Ba5B4O10F2 [C2/c], Ge substituting for B (site 2 of 2), 1 in 8 by v2-sregTM → total spin moment m_s of the cell 1.014 μB, maximum local spin moment 0.268 μB
AuCs₄Br₃ [Cmmm], substitutional selenium impurity at the bromine site (site 1 of 2), on 1 of 12 sublattice sites by r2SCAN+D3(BJ)-ATM → total spin moment m_s of the cell 1 μB, maximum local spin moment 0.852 μB
1T-zirconium(IV) telluride, substitutional rhenium impurity at the zirconium site, on 1 of 9 sublattice sites by HSE06 (remark: doubtful) → total spin moment m_s of the cell 2.596 μB
AlIn₅As₆ [Pm], neutral arsenic-site vacancy (site 3 of 6), supercell of 24 atoms by r2SCAN (remark: doubtful) → total spin moment m_s of the cell 0.427 μB, maximum local spin moment 0.049 μB
tetragonal silver indium disulfide, substitutional tantalum impurity at the indium site, on 1 of 8 sublattice sites by rev-vdW-DF2 (remark: doubtful: the moment doesn't fit the electron count, so bands are partly filled on this k-mesh) → total spin moment m_s of the cell 1.292 μB, maximum local spin moment 0.701 μB
stannite HgCu₂GeS₄, substitutional phosphorus impurity at the mercury site, on 1 of 4 sublattice sites by LDA (remark: doubtful) → total spin moment m_s of the cell 0.179 μB, maximum local spin moment 0.089 μB
Ag2SbBS4 [Pmn21], neutral B-on-S antisite (site 1 of 3), 32-atom cell by GAM → total spin moment m_s of the cell 1 μB, maximum local spin moment 0.188 μB
VCa₂O₃ [Immm], neutral vanadium-on-calcium antisite defect, supercell of 36 atoms by PBEsol → total spin moment m_s of the cell 3 μB, maximum local spin moment 2.144 μB
Rb2VMnF6 [Fm-3m], Ti substituting for V, 1 in 4 by N12 → total spin moment m_s of the cell 9 μB, maximum local spin moment 4.407 μB
Zn₂Au₂Ba₃As₄ [P3̄m1], neutral arsenic-site vacancy (3-fold site), supercell of 33 atoms by optPBE-vdW (remark: doubtful) → total spin moment m_s of the cell 0.333 μB, maximum local spin moment 0.019 μB
CoTeBr [Cm], substitutional chlorine impurity at the tellurium site, on 1 of 12 sublattice sites by rVV10 → total spin moment m_s of the cell 1 μB, maximum local spin moment 0.600 μB
wolframite-type ScTaO4 [P2/c], Ag substituting for Sc, 12.5% Ag by mBEEF → total spin moment m_s of the cell 2 μB, maximum local spin moment 0.807 μB